Simulation summary

compound & symmetry & functional & magnetic moment [μB per atom] \\
\hline
HfMnF6 & R-3 & AM05 & 0.62 \\
AlCoIrTa & R3m & r2SCAN+rVV10 & 0.00 \\
Sn2Mn2InLi & Imma & BEEF-vdW & 1.11 \\
AlMnRh2 & P4/mmm & PBEsol+SOC & 1.01 \\